[PBEsol on rescaled r2SCAN geometries] scandium trialuminide (Al3Sc) (Pm-3m), free-standing 1.3 nm thick (110) film, 9 atomic planes, Al termination on each side, ordered O adsorption on the top surface at 4.2 atoms nm⁻², [001] transport at 300 K (remark: not checked against measurements): width-normalized ballistic conductance = 7.82 G₀/nm, Sharvin conductance per unit cross section G_Sh/A = 0.467 ×10¹⁵ S/m², area-normalized ballistic conductance relative to bulk = 0.800, σ/σ_bulk (same constant τ) = 0.445, G_bal/G_bal,clean along the same crystal direction = 0.747